In2GaAlO6 (P-6m2), at 5 GPa; r²SCAN; volumetric change -2.316 %
Cu₂MgGeTe₄ (I4̄2m), 4 GPa; r²SCAN; volumetric change -6.582 %
Mo₃WSSe₇ (P3m1), 4.5 GPa; r2SCAN+D3(BJ); volumetric change -7.114 %
SnGe₅Se₅Te (P3m1), 0.5 GPa; HSE06; volumetric change -1.480 %
Pt₅W (P6̄2m), 4.5 GPa; r²SCAN; volumetric change -1.468 %
Al₃In₃P₂Sb₄ (P3m1), 3 GPa; r²SCAN; volumetric change -4.734 %
Pt₃Se₄Te₂ (P3m1), 2 GPa; r2SCAN+D3(BJ); volumetric change -3.814 %
TlSe-type GaInTe₂, 1 GPa; r²SCAN; volumetric change -4.009 %
SrBaTe₂ (P4/mmm), 1 GPa; r²SCAN; volumetric change -2.835 %
Ga₂TeS (R3m), 4 GPa; r2SCAN+D3(BJ); volumetric change -9.174 %
CuAu-I AlGaAs₂, 2 GPa; r²SCAN; volumetric change -2.502 %
SnRaF₆ (R3̄), 12 GPa; r²SCAN; volumetric change -15.90 %
rhombohedral BaTiO3 (R3m), at 8 GPa; PBEsol; volumetric change -5.117 %
argon (Pm3̄n), 1.5 GPa; HSE06+D3 (remark: doubtful: two programs disagree under rVV10); volumetric change -27.02 %
AlNi₂Pd (P4/mmm), 5 GPa; r²SCAN; volumetric change -2.422 %
RhIr₂Fe (I4̄m2), 4 GPa; r²SCAN; volumetric change -1.330 %